First-principles data

Compound  Space group  Theory  Result
YWN₃  C2/m, #12  DFT (r2SCAN)  electron mass parallel to the b-axis 0.23 m_0; conduction-band effective mass along c 0.59 m_0
KNiCl₃ (potassium nickel trichloride)  P6₃/mmc, #194  r2SCAN+U  conduction-band effective mass parallel to the ab plane 6.8 m_0; conduction-band effective mass along c 28 m_0
Rb₂FeO₄ (rubidium ferrate)  Pnma, #62  r2SCAN+U  electron mass parallel to the b-axis 3.1 m_0; conduction-band effective mass along c 7.7 m_0
CsUTaO₆  Imma, #74  DFT (r2SCAN)  electron mass parallel to the b-axis 10 m_0